| Formula | Space group | System | Functional | Valence band maximum below the vacuum level [eV] |
|---|---|---|---|---|
| BaSnS3 | Pnma | (011) surface, ending in S over Sn, from the bulk band edges | HSE06 | 6.13 |
| epsilon-Bi2O3 | Pccn | (100) surface, ending in Bi over O, from the bulk band edges | HSE06 | 5.51 |
| Ba3MgPtO6 | R-3c | (11-20) surface, ending in 2 Ba over 2 O, from the bulk band edges | HSE06 | 3.64 |
| Hg5O4Cl2 | Ibam | (130) surface, ending in Cl (out of Hg2Cl) over Cl, HgO2, 2 O, Hg, 2 Hg (out of Hg2Cl) and 2 Hg, from the bulk band edges | HSE06 | 7.38 |
| brownmillerite dicalcium aluminate | - | (110) surface plane, terminated by a half layer of Al over CaO, from the bulk band edges | r2SCAN | 4.15 |
| hexagonal yttrium oxide | P3̄m1, #164 | (101̄1) surface plane, terminated by a half layer of O over Y, from the bulk band edges | HSE06 | 6.84 |
| Sr₂PtIrO₆ | C2/m, #12 | (110) surface plane, terminated by Pt over O, from the bulk band edges | HSE06 | 5.13 |
| Ca₃MgTe₄ | P4/mmm, #123 | (111) surface plane, terminated by a half layer of MgTe over CaTe, from the bulk band edges | HSE06 | 4.98 |
| ZnWF₆ | R3̄, #148 | (011̄2) surface plane, terminated by a half layer of F over 2 F and ZnW, from the bulk band edges | HSE06 | 6.95 |
| InAsO₄·H₂O | P1̄, #2 | (001) surface plane, terminated by O over O and InH, from the bulk band edges | r2SCAN | 7.83 |
| BaGeSiS₄ | P2₁/m, #11 | (101̄) surface plane, terminated by S over Ba, from the bulk band edges | HSE06 | 5.39 |
| BiInTe | Pnma, #62 | (001) surface plane, terminated by Te over Bi, In and Te, from the bulk band edges | HSE06 | 5.13 |